First-principles data

Crystal & Symmetry & Theory & Formation energy [eV/atom] \\
\hline
Ir₂Zr & Pnma, no. 62 & r²SCAN & -0.79 \\